First-principles data

Calculations on the reaction Ru(cod)(CO)2* → Ru(CO)2* + cod* on Ru(0001) (cod: 1,5-cyclooctadiene) with rev-vdW-DF2 (remark: this method missed its lab check; a much lower path may exist; DFT didn't follow the whole path; the saddle is mainly another motion than the bond's breaking) yield an intrinsic activation energy of the surface step, from the adsorbed reactant of 1.90 eV.